Compound & System & Functional & Remark & Oxygen-17 quadrupolar coupling C_Q [MHz] \\
\hline
amorphous In-Ga-Zn-O (In:Ga:Zn = 5:1:6) & O atom (bonded to 2 In and 1 Zn; 2.91 Å from the defect) at interstitial H (charge -1; as a hydroxyl; nearest metals Zn at 2.3 Å, Zn at 2.4 Å, In at 2.7 Å, In at 2.7 Å and In at 3.1 Å) & HSE06 on r2SCAN geometries & such values missed their lab check; a learned potential made the glass; metals trap two of the electrons, and in HSE06 such forms are almost never as stable as charge +1; includes a lasting rearrangement of the glass & -5.42 \\